At the r²SCAN+rVV10 level, O-deficient, Er-doped monoclinic Hf0.5Zr0.5O2 (P21/c), 18.8% of cation sites holding Er and 4.69% of O sites empty for charge neutrality (fully relaxed, single Hf13Zr13Er6O61 SQS) shows an effective coordination number of erbium of 6.5, a d_mean(Er), bond length of 2.267 angstrom, an effective coordination number of hafnium of 6.6, a d_mean(Hf), bond length of 2.125 angstrom, an effective coordination number of zirconium of 6.2 and a d_mean(Zr), bond length of 2.121 angstrom.
At the r²SCAN+rVV10 level, ZrO2 (polar orthorhombic Pca2₁) doped with Er on 6.25% of the cation sublattice and charge-balanced by vacancies on 1.56% of O sites ((111) film, ε_xx = ε_yy = 0%, single SQS cell (Zr30Er2O63)) shows an effective coordination number of erbium of 6.4, a d_mean(Er), bond length of 2.251 angstrom, an effective coordination number of zirconium of 6.6, a d_mean(Zr), bond length of 2.144 angstrom, an effective coordination number of oxygen of 3.4 and a d_mean(O), bond length of 2.148 angstrom.